crystal; case; method; remark; result
otherwise hydrogen-terminated Si(110) surface; band of the Si-H stretch of SiH bonded to Ge and two Si (one mode per cell) at the reacting site after the step Cl* + H* → HCl(g) (at two bonded surface atoms (Si-Cl and Ge-H)), A_cell = 1.3 nm²; PBEsol; the product may have lower forms; wave number (harmonic) 2064 cm-1
amorphous SiO2 with 4.1 OH per nm²; band of the bend of SiH bonded to Cl and two O (2 modes per cell) at the reacting site after the step O-SiHCl2* + H2O → O-SiHCl(OH)* + HCl (earlier: SiHCl3 binds at O-H and loses Cl as HCl), 1.5 nm² cell; r²SCAN+rVV10; "such values missed their lab check in r2SCAN+rVV10; one small patch, and a learned potential made the glass; the product may have lower forms"; "intensity-weighted ⟨ν̃_harm⟩ 841 cm-1; harmonic frequency with H replaced by D 609 cm-1"